Within HSE06, InCrBr₃ (space group P2₁/c, #14) is found to have a calculated band-gap energy of 2.4 eV.

AlB2N3 (space group Cm) was studied in GGA-PBEsol, where its calculated band-gap energy equals 2.7 eV.

ordered CdSe₀.₅Te₀.₅ (space group P3m1, #156) (pressure: 2 GPa) was studied in GGA-PBEsol, where its calculated band-gap energy equals 0.3 eV.

Within GW (G0W0 from PBE), MgZnNBr (space group R3m, #160) is found to have a calculated band-gap energy of 2.2 eV.

Within PBEsol0, ZrO₂ (space group Pbcn, #60) is found to have a calculated band-gap energy of 6.6 eV. Experiment gives ZrO2 (phase not stated) a band gap of 5.8 eV (indirect).

Within HSE06, YScInN₃ (space group C2/m, #12) (57% unlike-species pairs, C2/m ordering) is found to have a calculated band-gap energy of 2.3 eV.

Within HSE06@PBE, In₂AlGaO₆ (space group Cm, #8) (+0.8% isotropic strain within the (001) plane) is found to have a calculated band-gap energy of 3.3 eV.

cubic SrHfO₃ (space group Pm-3m, #221) (pressure: 5 GPa) was studied in GW (G0W0 from PBE), where its calculated band-gap energy equals 5.4 eV. In experiments on SrHfO3 (cubic perovskite, Pm-3m) at ambient pressure, the band gap is 6.1 eV.

Within GGA-PBEsol, Mg₃Sn₃S₅Se (space group P3m1, #156) (remark: doubtful: the gap is so narrow that the bands may be crossed or inverted) is found to have a calculated band-gap energy of 0.1 eV.

Mg₂CdHg₃O₆ (space group R3, #146) (+2% biaxial (0001) strain at constant perpendicular cell length) was studied in PBE+D4, where its calculated band-gap energy equals 0.0 eV.

GaN (space group P6₃/mmc, #194) was studied in GW (G0W0 from PBE), where its calculated band-gap energy equals 2.3 eV. Measurements on GaN (wurtzite, P63mc) find a band gap of 3.39 eV (298 K).

Within HSE06, zinc-blende CaS is found to have a calculated band-gap energy of 4.6 eV. As measured, CaS (Fm-3m) has a band gap of 4.41 eV.

Ga₂AlP₃ (space group I-4m2, #119) (at the lattice parameters of Ga₂AlAs₃) was studied in GGA-PBEsol, where its calculated band-gap energy equals 1.2 eV.

Within r²SCAN+D3(BJ)-ATM, HfTiO4 (space group C2/m) is found to have a calculated band-gap energy of 3.2 eV. Experiment gives HfTiO4 (orthorhombic, Pbcn) an optical gap of 3.42 eV (film, annealed, indirect allowed transition, XPS Hf:Ti 0.38:0.62, optical absorption).

ordered Mg₀.₅Zn₀.₅O (space group R-3m, #166) was studied in LDA (VWN), where its calculated band-gap energy equals 2.1 eV. Experimentally, Mg0.5Zn0.5O (alloy) has a band gap of 4.5 eV (film, metastable solid solution).

Within LDA, ordered Ge₀.₅Si₀.₅C (space group P-6m2, #187) is found to have a calculated band-gap energy of 1.4 eV.